Simulation summary

polar orthorhombic (Pca21) ZrO2 with Gd on 6.25% of the cation sites and Ta on 6.25% of the cation sites, stress-free, one quasi-random Zr28Gd2Ta2O64 cell by r2SCAN+rVV10 (remark: not checked against measurements) → mean optical dielectric constant 5.06
gas-phase dissociation COCl2⁻ → ClCO⁻ (as loosely held pieces) + Cl by ωB97M-V//ωB97X-D3(BJ) (remark: not checked against measurements) → dissociation energy at 0 K 1.05 eV